At the DFT-r2SCAN level, Bi4LaMg4Na (P2/m) shows an electron band mass of 0.29 m_0.

According to PW91, B1 scandium(III) nitride (+1.5% biaxial strain parallel to (001)) has a density of states N(E) averaged over approximately E_F ± 0.2 eV of 0.020 states/eV per atom.